DFT results

When monoclinic BiLaKCsSe₄ (P2/m) is calculated with DFT-HSE06, the hole eff. mass (directional harmonic avg.) is 0.711 m_0 and the excess enthalpy over a mechanical mixture of P2/m Cs₂LaBiSe₄ and P2/m K₂LaBiSe₄ is 19.97 meV/atom.
We ran DFT (LDA) on a free-standing 2D crystal of monoclinic HfTeSe₄ (C2/m) (1 layer) and found that its hole eff. mass (directional harmonic avg.) is 0.257 m_0.
When monoclinic PbNa₂K₂O₄ (C2/m) is calculated with vdW-DF-cx (remark: doubtful), the hole eff. mass (directional harmonic avg.) is 1.568 m_0.
When tetragonal NbYb₂AsO₈ (I4̄m2) is calculated with TPSS, the hole eff. mass (directional harmonic avg.) is 7.525 m_0.
We ran DFT-PBEsol on Ca3PbGe2O8 (C2) and found that its hole eff. mass (directional harmonic avg.) is 1.332 m_0, its shear modulus (VRH average) is 34.16 GPa, its E_VRH is 91.22 GPa, its ω_max(Γ) of the simulation cell is 736.3 cm^-1, its Poisson's ratio (Voigt–Reuss–Hill average) is 0.335 and its polycrystalline P-wave velocity is 5.271 km/s.
When triclinic Ga₂MgSeSTe₂ (P1) is calculated with DFT (LDA), the hole eff. mass (directional harmonic avg.) is 0.724 m_0.
We ran DFT-PBEsol on rhombohedral Cd₄MgSe₂Te₃ (R3m) and found that its hole eff. mass (directional harmonic avg.) is 0.193 m_0, its shear modulus (VRH average) is 13.81 GPa, its E_VRH is 37.46 GPa, its second-order elastic constant C11 is 66.13 GPa and its second-order elastic constant C12 is 33.81 GPa.
We ran DFT-r2SCAN on rhombohedral LaBaNO (R3m) and found that its hole eff. mass (directional harmonic avg.) is 1.130 m_0.
When orthorhombic ZnCaO₂ (Pnma) is calculated with DFT-PBEsol (remark: doubtful), the hole eff. mass (directional harmonic avg.) is 1.282 m_0.
When Y2Ni2O5 (P42/m) is calculated with DFT-r2SCAN (remark: doubtful: two programs disagree under PBEsol), the hole eff. mass (directional harmonic avg.) is 8.342 m_0.
When Ag2CuTaTe4 (P-42m) is calculated with DFT-r2SCAN, the hole eff. mass (directional harmonic avg.) is 0.594 m_0, the shear modulus (VRH average) is 13.56 GPa, the E_VRH is 34.20 GPa, the second-order elastic constant C11 is 44.61 GPa, the second-order elastic constant C12 is 11.56 GPa and the second-order elastic constant C13 is 13.45 GPa.
We ran SCAN on Sr5Bi2O2 (P4/mmm) and found that its hole eff. mass (directional harmonic avg.) is 0.196 m_0.